PBE0-D3(BJ) gives the gas-phase reaction Be(OiPr)2 → Be(OH)(OiPr) + propene (remark: not checked against measurements) a single-step enthalpy barrier at 298 K of 259.3 kJ mol⁻¹ and a one-step entropy change on activation at 298 K and 1 bar of 4 J/(mol K).

r2SCAN gives As diffusion along the Σ5(310)[001] STGB in fcc Cu (remark: this method missed its lab check) an activation enthalpy of diffusion in the [001] direction, including any defect formation enthalpy of 0.91 eV, an activation enthalpy of diffusion in the [13̄0] direction, including any defect formation enthalpy of 1.19 eV, a minimum activation energy over directions, referenced to bulk diffusion of -0.73 eV and an effective boundary activation energy with segregation, Q_gb + E_seg, minus the bulk activation energy (lowest-Q direction) of -1.39 eV.

PBEsol predicts that Pt on Si's site in 4H-SiC (P63mc) (4H polytype, hexagonal (h) Si site, charge -1, 3 unpaired electrons) (remark: its small supercell probably lowers the symmetry; from a small supercell, whose images affect the defect strongly) has a smallest eigenvalue of the on-site force-constant matrix of Pt of 14.5 eV/Å², a Pt self-force constant in the principal direction of intermediate stiffness of 15.3 eV/Å² and an on-site force constant of Pt along the stiffest direction of 15.3 eV/Å².

r2SCAN with a full core hole predicts that a hydroxyl's O at interstitial H (charge +1) in amorphous In-Zn oxide (In:Zn = 1:3) (remark: such values missed their lab check; a learned potential made the glass; some sites include a lasting rearrangement of the glass) has an onset energy E_onset of the O K absorption edge at 0.25 Mb (average of 15 site values, 1 eV broadening, calibrated against the measured ZnO peak) of 533.42 eV, a minimum O K-edge absorption onset over 15 sites (cross-section threshold 0.25 Mb, 1 eV broadening, calibrated to the measured ZnO peak) of 532.90 eV, a max E_onset of the O K edge (15 sites, σ_abs = 0.25 Mb, broadening 1 eV, aligned to exp. ZnO peak) of 533.90 eV, a 1σ(E_onset) for O K-edge absorption over 15 sites of 0.32 eV, a mean O K-edge onset energy of the 3 sites coordinated by 1 In and 2 Zn (at a cross section of 0.25 Mb, 1 eV broadening, aligned to the experimental ZnO peak) of 533.39 eV and a mean O K-edge absorption onset over the 9 sites bonded to 3 Zn (cross-section threshold 0.25 Mb, 1 eV broadening, calibrated to the measured ZnO peak) of 533.58 eV.

harmonic transition-state theory on rev-vdW-DF2 gives the reaction Ir(MeCp)(chd)* + O* → Ir(cyclo[C(CH2)CHCHCHCH])(chd)* + OH* on Ir(211) (chd: 1,3-cyclohexadiene) (remark: this method missed its lab check on barriers; a pose with a barely broken bond is lower) a log10 of the reverse rate coefficient in s⁻¹ per surface site at 300 °C, for unit coverages of the reacting species of -12.8.

optB88-vdW//r2SCAN+rVV10 predicts that the reaction Mo(PhEt)2 → C16H19Mo* + H* (by C-H scission; Mo(PhEt)2 = bis(ethylbenzene)molybdenum) at a full inhibitor layer of acetic acid (bound by AcOH → C2H3O* + O* + ½ H2; 3.9 per nm²) on bare Mo(110) surface (supercell area of 1.54 nm²) (remark: not checked against measurements; its electronic state is in doubt) has a reaction barrier from the adsorbed state of 2.85 eV.

optB88-vdW//r2SCAN+rVV10 gives the reaction [C2H3O2]* + HfCpCl3 → Cl* + [C2H3O2]Hf(C5H5)Cl2* (HfCpCl3 = trichloro(cyclopentadienyl)hafnium) at a full inhibitor layer of acetic acid (bound by AcOH → C2H3O2* + ½ H2; 7.4 per nm²), less one molecule per cell, on bare W(110) surface (supercell area of 1.48 nm²) (remark: not checked against measurements; an unconfirmed saddle) a saddle-point energy relative to the isolated reactants of 1.80 eV and a reaction barrier from the adsorbed state of 2.33 eV.

HSE06 gives wurtzite AlN with 8.33% Y on the cation sublattice, the Y atoms occupying only every other basal plane (variable-cell relaxation to zero stress, Al₄₄Y₄N₄₈ supercell) (remark: not checked against measurements) an a-axis lattice parameter of 3.166 Å and a c-axis lattice parameter of 5.021 Å.